- 6R-tantalum disulfide (space group R3m): TM DOS near EF (about ±0.4 eV) 0.514 states/eV per atom
- Ca₂IrNi₄Sb₃ (space group C222), nickel-site copper (CuNi) (site 3 of 3), 1 out of 12: HSE06 DOS near EF (about ±0.4 eV) 0.542 states/eV per atom
- V4Au2CN (space group P-3m1): PBEsol+DMFT highest long-lived on-site d-electron moment in the paramagnetic (PM) phase 0.195 μ_B, highest instantaneous on-site magnetic moment of the d electrons 1.853 μ_B, quasiparticle mass enhancement 1.277
- SrZn₂Sn₂ (space group P2₁/m): r2SCAN enthalpy of formation -0.40 eV per atom
- BaRh₂Zn (space group R3m), neutral zinc vacancy defect (VZn), supercell of 32 atoms: r2SCAN average outward movement of the atoms coordinating the defect site -0.034 angstrom, max. displacement of host atoms 0.289 angstrom
- MgRh2In (space group Fm-3m), Ag substituting for Mg, 25% Ag: HSE06 DOS near EF (about ±0.4 eV) 0.327 states/eV per atom
- Hf₄In₂BN (space group P-3m1), boron-site aluminum (AlB), 1 out of 4: r2SCAN+SOC DOS near EF (about ±0.4 eV) 0.417 states/eV per atom
- In₃Al₄P₄Sb₃ (space group R3m), neutral antimony vacancy defect (VSb) (site 2 of 3), 42-atom supercell, referenced to the pure elements: PET-OMat-S (machine-learned potential) ΔEf -0.27 eV
- Ti6CO2 (space group P-31m), N substituting for O, 1 in 6: LDA DOS near EF (about ±0.4 eV) 0.866 states/eV per atom
- ordered WSe₁.₅Te₀.₅ (space group P3m1), neutral tungsten vacancy defect (VW) (site 3 of 4), supercell of 36 atoms: rev-vdW-DF2 (remark: doubtful) total spin moment ms of the cell 0.320 μ_B, largest on-site spin moment 0.081 μ_B
- RhNi₅Cu₆ (space group P2/m), nickel-site iron (FeNi) (next to 8 Cu and 4 Ni), 1 out of 10: PBEsol substitution energy E_sub 0.07 eV
- Sr₂Au₃Ga₄Bi (space group P-4m2), neutral gallium vacancy defect (VGa) (site 2 of 3), 30-atom supercell, referenced to the pure elements: r2SCAN ΔEf 1.21 eV
- Nb₃V₈Al (space group P3m1): PBEsol DOS near EF (about ±0.4 eV) 1.124 states/eV per atom
- BaCaSn (space group Pnma), (0 1 0) slab, film 10.5 angstroms in thickness: r2SCAN computed band-gap energy 0.64 eV
- BaZn₃Ga (space group I4mm): HSE06 DOS near EF (about ±0.4 eV) 0.465 states/eV per atom
- Ni₂AuIn₂ (space group P4/mbm), (1 0 0) slab, film 3.4 angstroms in thickness: HSE06 computed band-gap energy 0.00 eV
- Sr₂AuCu₃Sn₄ (space group P-4m2): r2SCAN+SOC DOS near EF (about ±0.4 eV) 0.400 states/eV per atom
- ordered GaP₀.₆₂₅As₀.₃₇₅ (space group P1): MS2 computed largest Eg near the Fermi energy 1.626 eV, computed energy separation between the highest filled and lowest empty states 1.626 eV
- ZrNi₂Si₂ (space group I4/mmm): HSE06 DOS near EF (about ±0.4 eV) 0.392 states/eV per atom
- Nb₂CSi (space group P6₃/mmc), (11-20) slab, film 6.4 angstroms in thickness: HSE06 E_vac − EF 3.96 eV
- ordered In₀.₅Al₀.₅Se (space group R3m): PBEsol (remark: without LO-TO splitting) maximum zone-center phonon frequency (no LO-TO splitting) 342 cm^-1
- Y₃Cu₂Ga₇ (space group R-3m), neutral interstitial boron (Bᵢ), 48-atom supercell, referenced to the pure elements: PET-OMAD-S (machine-learned potential) ΔEf 1.83 eV
- lithium niobite (space group P6₃/mmc), lithium-site gold (AuLi), 1 out of 8: HSE06 computed largest Eg near the Fermi energy 1.676 eV, computed energy separation between the highest filled and lowest empty states 1.676 eV
- Ca₆Pd₅Ag (space group Cmmm), (0 1 0) slab, film 14.9 angstroms in thickness: PBEsol E_vac − EF 2.89 eV
- HfZrTa₄Al₂C₈ (space group P1): PBEsol cell volume per atom 11.0 Å3/atom
- TlPbBr3 (space group Cmcm): PBEsol directionally averaged hole effective mass (harmonic mean) 0.651 m_e, Voigt–Reuss–Hill shear modulus 6.36 GPa, VRH Young's modulus 17.46 GPa, ν (Hill average) 0.371, vL (polycrystal) 2.196 km/s
- Cs₂GeI₄ (space group I4/mmm): PET-OMat-S+D3(BJ) (machine-learned potential) C44 2.92 GPa, ν (Hill average) 0.303
- Cd₂GeAs₄ (space group Pnma), germanium-site manganese (MnGe), 1 out of 4: PBEsol (remark: doubtful) substitution energy E_sub 1.19 eV
- Sr₂CuF₈ (space group C2/m): r2SCAN0 strong optical absorption onset E_onset at 10 μm⁻¹ 2.433 eV, R(589 nm) 12.44 %, 589 nm refractive index 2.090, extinction coefficient κ (λ = 589 nm) 0.005, 193 nm refractive index 0.475, extinction coefficient κ (λ = 193 nm) 0.087
- PbSnSSe (space group P2/m), lead-site indium (InPb) (next to 4 S and 2 Se), 1 out of 8: PBEsol (remark: doubtful) substitution energy E_sub 0.35 eV
- KTlCl₂ (space group R3m): mBEEF (remark: doubtful) directionally averaged hole effective mass (harmonic mean) 1.817 m_e
- In2Se3S2 (space group Cm): r2SCAN+D3(BJ) (remark: doubtful: the cell and its end members may not have kept one structure) energy of mixing ΔE_mix (reference states: In₂Se₅ and In₂S₅, both in space group C2/m) 28.38 meV atom⁻¹